We ran HSEsol on Ba2SiTeS3 (Pnma) and found that its enthalpy of formation is -1.67 eV per atom.
When tetragonal barium cobalt selenide (BaCo₂Se₄) (No. 87) is calculated with r2SCAN, the enthalpy of formation is -0.81 eV per atom.